Calculated properties

| Crystal | Symmetry | Functional | Remark | Result |
|---|---|---|---|---|
| perfluoronaphthalene (C<sub>10</sub>F<sub>8</sub>) | - | r2SCAN+D3(BJ) | without LO-TO splitting | highest phonon wavenumber at q = 0 (without LO–TO splitting) 1686 cm-1 |
| orthorhombic Sc<sub>5</sub>Ga<sub>3</sub>N<sub>8</sub> | C222, No. 21 | DD-RSH-CAM | - | computed energy gap 2.35 eV |